VGe2W3 (P4/mmm, no. 123) was studied in AM05, where its formation energy per atom equals 0.2 eV atom⁻¹.

Sr3GeO (Imma, no. 74) was studied in PBEsol, where its Debye temperature ΘD from the average sound velocity equals 259.3 K.

Within r2SCAN, CdZn5S4Se2 (P3m1) is found to have a minimum optical phonon frequency ω_min at the Γ point (imaginary modes negative) of 31.38 cm-1, an orientation-averaged phonon thermal conductivity at room temperature of 9.125 W/mK, a lattice thermal conductivity κ⊥ (normal to c) at room temperature of 10.33 W/mK and a lattice thermal conductivity (κxx + κyy + κzz)/3 at room temperature with one isotope per element of 9.473 W/mK.

NbRuP (F-43m) was studied in rSCAN, where its average electron effective mass equals 0.28 m0.